compound, system, method, remark, result
Hf0.5Zr0.5O2 with the monoclinic P21/c structure and 6.25% cationic substitution by Ti, "in-plane lattice fixed to the polar phase's (111) plane at 0% biaxial strain, most stable orientation of this phase, one Hf15Zr15Ti2O64 special quasirandom structure", LDA, not checked against measurements; the monoclinic phase is strongly distorted, "direction-averaged clamped-strain static permittivity 24.8; out-of-plane static dielectric constant at constant strain, long axis about 55° and twofold axis about 55° off the film normal, the normal lying in its acute angle 21.9; orientationally averaged ε∞ 5.24; smallest principal value of εr^S (static) 17.0; middle principal static relative permittivity at fixed strain 24.0; largest eigenvalue of the static dielectric tensor at fixed strain 33.4"
"HfO2, polar orthorhombic phase (Pca21)", "(001) film, 0% epitaxial strain", PBEsol, not checked against measurements, "direction-averaged clamped-strain static permittivity 22.3; κ along the surface normal of the film (static, fixed strain) 22.2; orientationally averaged ε∞ 5.14; static relative permittivity εr along the long axis a at constant strain 19.9; clamped static relative permittivity along b 24.7; ε33^S (static, polar axis c) 22.2"
monoclinic (P21/c) ZrO2 with Dy on 12.5% of the cation sites and compensating vacancies on 3.12% of the O sites, "stress-free, one quasi-random Zr28Dy4O62 cell", r²SCAN, -, direction-averaged clamped-strain static permittivity 19.9; smallest principal value of εr^S (static) 17.1; middle principal static relative permittivity at fixed strain 20.4; largest eigenvalue of the static dielectric tensor at fixed strain 22.1
Ti-site-substituted CaTiO3 in the perovskite structure (4 Zr per 8 f.u.), "single stress-free SQS, space group P1, pseudocubic axes a ≤ b ≤ c, single-domain response at 0 K and constant strain", LDA, "the same calculation in r2SCAN+rVV10 missed its lab check; the cell is polar, so this may be a frozen ferroelectric's response; r2SCAN+rVV10 overestimates undoped CaTiO3's permittivity", mean static dielectric constant ε0 53.8; static κ along the a axis 70.6; zero-frequency dielectric constant for E ∥ b 49.6; εc(0) 41.1
Li-substituted m-phase ZrO2 (P21/c) with a Li cation fraction of 6.25% and a compensating O-vacancy fraction of 4.69%, "zero stress, one Zr30Li2O61 special quasirandom structure (SQS)", HSE06, -, direction-averaged clamped-strain static permittivity 18.5; smallest principal value of εr^S (static) 16.2; middle principal static relative permittivity at fixed strain 19.3; largest eigenvalue of the static dielectric tensor at fixed strain 20.0
Be-alloyed rock-salt MgO containing 6 Be in place of Mg per 16 formula units, "single stress-free SQS, space group P1, pseudocubic axes a ≤ b ≤ c, single-domain response at 0 K and constant strain", PBEsol, "the same calculation in r2SCAN+rVV10 missed its lab check; the rock-salt cell is probably only metastable; the rock-salt cell is far from its ideal form; r2SCAN+rVV10 misses the rise in permittivity seen in real (Be,Mg)O films", mean static dielectric constant ε0 9.86; static κ along the a axis 7.76; zero-frequency dielectric constant for E ∥ b 12.2; εc(0) 9.58
HfO2 (polar orthorhombic Pca2₁) doped with Mg on 3.12% of the cation sublattice and charge-balanced by vacancies on 1.56% of O sites, "(111) film, +2% biaxial strain, one Hf31MgO63 SQS", LDA, not checked against measurements, "direction-averaged clamped-strain static permittivity 23.2; κ along the surface normal of the film (static, fixed strain) 22.2; orientationally averaged ε∞ 5.07; static relative permittivity εr along the long axis a at constant strain 20.1; clamped static relative permittivity along b 25.4; ε33^S (static, polar axis c) 24.0"
La-substituted m-phase ZrO2 (P21/c) with a La cation fraction of 18.8% and a compensating O-vacancy fraction of 4.69%, "zero stress, one Zr26La6O61 special quasirandom structure (SQS)", HSE06, -, direction-averaged clamped-strain static permittivity 21.0; smallest principal value of εr^S (static) 18.6; middle principal static relative permittivity at fixed strain 21.3; largest eigenvalue of the static dielectric tensor at fixed strain 23.0